Formula & Theory & d(Zr–C) at the transition state for the bond being cleaved [Å] & Imaginary frequency of the transition state (magnitude, rigid slab) [cm-1] & Transition-state net Bader charge of the adsorbate [e] & ZPE correction to the forward barrier [eV] \\
\hline
reaction Zr(cyclo[CCHCHCHCH])* → Zr* + cyclo[CCHCHCHCH]* on Al-terminated D023-ZrAl3(110) & rev-vdW-DF2 & 3.70 & 45 & -1.03 & -0.05 \\